Benchmark for B3 AlAs

### Hole mobility at 300 K
| source | value | notes |
|---|---|---|
| PBEsol on HSE06 bands + spin-orbit coupling | 188.5 cm²/(V s) | calculated |
| measured | 100 cm²/(V s) | zincblende |
| measured | 0.02 m²/(V s), or 200 cm²/(V s) | zincblende, 298 K |
| measured | 105 cm²/(V s) | zincblende |

### Longitudinal speed of sound
| source | value | notes |
|---|---|---|
| LAK | 6.16 km/s | calculated |
| SCAN | 6.06 km/s | calculated |
| optB88-vdW | 5.84 km/s | calculated |
| r2SCAN+D4 | 6.08 km/s | calculated |
| vdW-DF2 | 5.68 km/s | calculated |
| r²SCAN | 6.07 km/s | calculated |
| PBEsol | 5.815 km/s | calculated |
| vdW-DF-cx | 5.81 km/s | calculated |
| PBE | 5.79 km/s | calculated |
| LDA | 5.87 km/s | calculated |
| MS2 | 6.08 km/s | calculated |
| PBE+D3(BJ) | 5.853 km/s | calculated |
| BEEF-vdW | 5.82 km/s | calculated |
| revTPSS | 5.83 km/s | calculated |
| measured | 5.7 km/s | approximate, derived from GaAs/AlAs superlattice line frequencies with elastic model, along growth axis, Raman folded acoustic phonons |

### C12
| source | value | notes |
|---|---|---|
| PBE0 | 55.8 GPa | calculated |
| vdW-DF2 | 38.5 GPa | calculated |
| PET-OMAD-S (machine-learned potential) | 51.28 GPa | calculated |
| rev-vdW-DF2 | 50.9 GPa | calculated |
| PBE+D3 | 51.93 GPa | calculated |
| r2SCAN+rVV10 | 57.4 GPa | calculated |
| r2SCAN0 | 58.9 GPa | calculated |
| BLYP | 40.1 GPa | calculated |
| LDA | 57.09 GPa | calculated |
| r²SCAN | 55.98 GPa | calculated |
| optB86b-vdW | 51.9 GPa | calculated |
| r2SCAN+D4 | 57.3 GPa | calculated |
| PBEsol | 54.55 GPa | calculated |
| HSE06 | 55.1 GPa | calculated |
| measured | 57.5 GPa | zincblende |
| measured | 57.2 GPa | zinc blende, 300 K |
| measured | 57 GPa | zincblende, 298 K |

### Lattice constant a
| source | value | notes |
|---|---|---|
| r²SCAN | 5.677 Å | calculated |
| SCAN | 5.67 Å | calculated |
| r2SCAN0 | 5.657 Å | calculated |
| vdW-DF3-opt2 | 5.696 Å | calculated |
| r2SCAN-L | 5.68 Å | calculated |
| PBE | 5.732 Å | calculated |
| r2SCAN+D4 | 5.66 Å | calculated |
| PBE0 | 5.681 Å | calculated |
| LDA | 5.636 Å | calculated |
| HSE06 | 5.684 Å | calculated |
| LAK | 5.732 Å | calculated |
| PBEsol | 5.681 Å | calculated |
| AM05 | 5.682 Å | calculated |
| BEEF-vdW | 5.741 Å | calculated |
| measured | 5.661 Å | zincblende, 298 K |
| measured | 5.662 Å | - |

### Direct gap
| source | value | notes |
|---|---|---|
| GW (G₀W₀@r2SCAN) | 3.22 eV | calculated |
| PBEsol | 1.88 eV | calculated |
| WC | 1.86 eV | calculated |
| PBE0 | 3.54 eV | calculated |
| GW (G₀W₀@HSE06) | 3.36 eV | calculated |
| HISS | 3.36 eV | calculated |
| mBJ | 2.88 eV | calculated |
| HSE06 | 2.87 eV | calculated |
| G₀W₀@PBE, on the r2SCAN structure | 2.91 eV | calculated |
| GW (G₀W₀@LDA) | 2.55 eV | calculated |
| HSE06+D3(BJ) | 2.63 eV | calculated |
| DD-RSH-CAM | 2.84 eV | calculated |
| r²SCAN | 2.63 eV | calculated |
| GW (G₀W₀@PBEsol) | 2.90 eV | calculated |
| measured | 3.1 eV | smallest direct gap, zincblende, low temperature |
| measured | 3.14 eV | smallest direct gap, zincblende, 300 K, transmission |
| measured | 3.02 eV | smallest direct gap, 300 K |

### Shear modulus
| source | value | notes |
|---|---|---|
| PET-OMAD-S (machine-learned potential) | 36.56 GPa | calculated |
| vdW-DF2 | 39.8 GPa | calculated |
| PBE+D3(BJ) | 40.19 GPa | calculated |
| PBEsol | 39.45 GPa | calculated |
| r²SCAN | 45 GPa | calculated |
| revPBE | 39.7 GPa | calculated |
| PBE0 | 44.8 GPa | calculated |
| HSE06 | 44.6 GPa | calculated |
| PBE | 39.8 GPa | calculated |
| r2SCAN+D3 | 45.2 GPa | calculated |
| HSE06+D3 | 45 GPa | calculated |
| revPBE+D3 | 40.6 GPa | calculated |
| SCAN | 45.1 GPa | calculated |
| LDA | 41 GPa | calculated |
| measured | 44 GPa | - |
| measured | 42.4 GPa | - |